Formula	Case	Theory	Remark	Result
O-deficient, Ga-doped monoclinic ZrO2 (P21/c), 12.5% of cation sites holding Ga and 3.12% of O sites empty for charge neutrality	+2% biaxial strain relative to the polar phase's (001) plane, lowest-energy orientation for this phase, one Zr28Ga4O62 SQS cell	LDA	not checked against measurements	mean static k value at fixed strain 19.7; static permittivity normal to the film at fixed strain, with its long axis in the film's plane and its twofold axis in the film's plane 21.9; direction-averaged optical permittivity 5.17; minimum principal value of the static relative permittivity tensor at fixed strain 16.7; intermediate principal static dielectric constant (strain-clamped) 20.2; largest principal static dielectric constant at fixed strain 22.0
rutile-structured TiO2 with 2 aluminum substituted for titanium and 1 missing oxygen atom per 12 formula units	one quasi-random cell, stress-free, space group P1, the ideal rutile cell's axes a ≤ b, single domain at 0 K and fixed strain	LDA	the same calculation in r2SCAN+rVV10 missed its lab check; the cell is polar, so this may be a frozen ferroelectric's response; undoped rutile TiO2 comes out much too soft	mean static relative permittivity 125; static dielectric constant along a 120; static permittivity ε_b 118; static relative permittivity along the c axis 138
polar orthorhombic (Pca21) HfO2 with N on 1.56% of the anion sites and F on 1.56% of the anion sites	stress-free, Hf32O62NF cell	r2SCAN	-	mean static k value at fixed strain 21.4; low-frequency dielectric constant along [100], the long axis, at constant strain 19.1; static relative permittivity ε_r along the b axis at constant strain 23.1; static relative permittivity ε_r along the polar c-axis at constant strain 22.1
silicon-doped tetragonal-phase Hf0.5Zr0.5O2 (P42/nmc), doping level 6.25% of cation sites	-3% biaxial strain relative to the polar phase's (111) plane, lowest-energy orientation for this phase, one Hf15Zr15Si2O64 SQS cell	r2SCAN	the same calculation in r2SCAN+rVV10 missed its lab check; the tetragonal cell is distorted, and is tetragonal only on average	mean static k value at fixed strain 25.0; clamped static out-of-plane κ for a fourfold axis about 55° to the film normal 20.8; minimum principal value of the static relative permittivity tensor at fixed strain 18.7; intermediate principal static dielectric constant (strain-clamped) 21.2; largest principal static dielectric constant at fixed strain 35.2
zinc-doped Hf0.5Zr0.5O2 in the polar Pca2_1 phase, Zn on 3.12% of cation sites with compensating V_O on 1.56% of O sites	film orientation (111), -2% biaxial strain, Zr16Hf15ZnO63 simulation cell, one quasi-random structure	r2SCAN	not checked against measurements	mean static k value at fixed strain 22.8; through-thickness static dielectric constant at fixed strain 24.2; direction-averaged optical permittivity 4.84; low-frequency dielectric constant along [100], the long axis, at constant strain 19.5; static relative permittivity ε_r along the b axis at constant strain 23.7; static relative permittivity ε_r along the polar c-axis at constant strain 25.1
rutile TiO2	(101) film at -0.5% biaxial strain, space group P21/c, the ideal rutile cell's axes, single domain at 0 K and fixed strain	LDA	the same calculation in r2SCAN+rVV10 missed its lab check; functionals disagree over twofold along one direction; undoped rutile TiO2 comes out much too soft	mean static relative permittivity 212; total (electronic + ionic) out-of-plane dielectric constant 271; static dielectric constant along a 179; static permittivity ε_b 173; static relative permittivity along the c axis 283
P42/nmc tetragonal ZrO2, Sr on 6.25% of cation sites, compensating O vacancies on 3.12% of O sites	0% biaxial strain relative to the polar phase's (001) plane, lowest-energy orientation for this phase, one Zr30Sr2O62 SQS cell	PBEsol	the same calculation in r2SCAN+rVV10 missed its lab check; the tetragonal cell is distorted, and is tetragonal only on average	mean static k value at fixed strain 36.7; ε_⊥ at constant strain (4-fold axis in-plane) 40.9; minimum principal value of the static relative permittivity tensor at fixed strain 24.5; intermediate principal static dielectric constant (strain-clamped) 35.5; largest principal static dielectric constant at fixed strain 50.0
perovskite SrTiO3 with 1 In and 1 Ta both substituting for Ti per 4 formula units	lowest-energy config. found, stress = 0, SG P1, pseudocubic a ≤ b ≤ c, single domain, 0 K, const. strain	PBEsol	the same calculation in r2SCAN+rVV10 missed its lab check; the cell is polar, so this may be a frozen ferroelectric's response; omits the quantum motion that keeps real SrTiO3 non-polar	mean static relative permittivity 63.6; static dielectric constant along a 47.9; static permittivity ε_b 61.6; static relative permittivity along the c axis 81.3